Computed values

MoVP2 (Imm2), keeping the NbVP2 lattice
functional: DFT-PBE
mean nearest-neighbour (NN) spacing: 2.468 Å
mean bond length between the Mo site and its 6 nearest neighbours: 2.500 Å

In2Ga2P2SbAs (P1)
functional: PET-MAD-S 1.6 (machine-learned potential)
cell volume per atom: 25.6 Å³ per atom

Li2SrHfGe2 (P-62m)
functional: optB88-vdW
remark: doubtful: it includes the strain energy of another functional's geometry
formation energy from the elements: -0.52 eV atom⁻¹

rocksalt strontium sulfide, +3% [001] uniaxial strain
functional: GW (G0W0@PBEsol)
calculated minimum direct energy gap: 4.487 eV
measured: unstrained SrS (NaCl type, Fm-3m): smallest direct gap = 4.83 eV (single crystal, 2 K, direct gap at X point)

AgSbSeTe (P3m1), +1% biaxial strain in the (0001) plane
functional: MACE-MPA-0 (machine-learned potential)
cell volume per atom: 27.4 Å³ per atom

CdNiV3O10 (C2/m)
functional: PBE+U
highest spin magnetic moment among all atomic sites: 1.480 μB

NbWMo2S8 (P3m1), +2.25% biaxial strain in the (0001) plane
functional: DFT (LDA)
remark: doubtful: the average over energy may be far from the value at the Fermi level itself, and can even change the other way
density of states within about 0.4 eV of the Fermi energy: 0.195 states/eV per atom

Co3NiGeSi3 (Pm)
functional: revPBE
calculated E_gap: 0.00 eV